Compound & Space group & System & Functional & Remark & Result \\
\hline
tetragonal Mg$_{8}$HfZr$_{3}$Pb$_{4}$ & I4/mmm & - & rev-vdW-DF2 & - & electronic density of states near the Fermi level (within about 0.4 eV) 0.505 states/eV per atom \\
rhombohedral Hf$_{2}$GaN & R$\bar{3}$m & Pb-on-Hf substitution, 1 in 14 & DFT (r2SCAN) & - & unit-cell edge length a 3.241 Å; unit-cell edge length c 20.87 Å; average distance from the dopant site to its 3 nearest neighbors 2.754 Å; ΔV$_{atom}$/V$_{atom}$ 2.933 % \\
cubic Pd$_{4}$Mg$_{3}$Al & Im$\bar{3}$m & - & hybrid DFT (HSE06) & - & calculated bandgap energy 0.00 eV \\
monoclinic Ge$_{2}$Si$_{9}$C & Cm & neutral Ge self-interstitial, 36-atom cell, from the pure elements & DFT (r2SCAN) & - & energy of formation 4.12 eV \\
orthorhombic titanium monosilicide (TiSi) & Cmmm & (100) slab, 9.0 Å film & rVV10 & - & electronic density of states near the Fermi level (within about 0.2 eV) 0.840 states/eV per atom \\
Nb$_{5}$Ni & - & (010) film, about 13 Å thick ({110} on the underlying cubic axes), with Ta for the outermost Nb & DFT (r2SCAN) & - & electronic density of states near the Fermi level (within about 0.2 eV) 1.143 states/eV per atom \\
Ta2WVS8 & P-6m2 & - & r2SCAN+D3(BJ) & - & spin polarization around the Fermi energy -15.59 %; maximum atom-resolved spin moment 1.004 μ_B \\
rhombohedral FeCo$_{3}$Ni & R3m & Cr-on-Fe substitution, 1 in 7 & DFT (PBEsol) & doubtful & unit-cell edge length a 2.455 Å; unit-cell edge length c 30.19 Å; average distance from the dopant site to its 12 nearest neighbors 2.463 Å; ΔV$_{atom}$/V$_{atom}$ -0.342 % \\